Simulation summary

r²SCAN+U run on cobalt fluoride (CoF2) (Pnma, #62) finished: average spin moment m_s per Co site including the moments it induces = 3 μ_B
r2SCAN run on Y8CoZn2 (C2/m, #12) finished: average spin moment m_s per Co site including the moments it induces = 1.5 μ_B